Li2ScBiS4 in C2/m / DFT (LDA) (remark: doubtful: it includes the strain energy of another functional's geometry) / ΔH_f -1.37 eV per atom
chromium manganese silver oxide (Cr4Mn3AgO12) in Im-3, no. 204 / PBE+U / ΔH_f -1.95 eV per atom